Calculated properties

## (2 1 1)-oriented TcVTe surface (F-43m, #216)
r2SCAN+rVV10 results
remark: may be polar
surface energy: 1.6 J/m2

## Be2PdSe2S (P-4m2), (100) surface
r²SCAN results
remark: may be polar
surface energy: 0.8 J/m2

## (10-11)-oriented AuLiGe2Cl6 surface (R-3, #148)
r²SCAN results
remark: may be polar
surface energy: 0.2 J/m2

## SrAg4Au (P-6m2), (20-21) surface
r²SCAN results
surface energy: 0.8 J/m2